Within DFT (PBEsol), the (100) surface of SrCuNiP2 (space group I-4m2) (12.0 Å film) is found to have a density of states within about 0.2 eV of the Fermi level of 0.368 states/eV per atom.
Within r2SCAN meta-GGA, Vac_P[0] in BaRuRhP₂ (space group I-4m2) (25-atom simulation cell) is found to have a mean outward shift of the defect site's first shell of neighbours of 0.035 Å and a largest shift of a host atom of 0.074 Å.
Within DFT (PBEsol), Nb₂FeNiSn₂ (space group I-42d) is found to have an electron effective mass of 0.82 electron masses.
Within r2SCAN meta-GGA, CaTi₂InGa₃ (space group Fmm2) is found to have a volume of 18.8 Å³ per atom.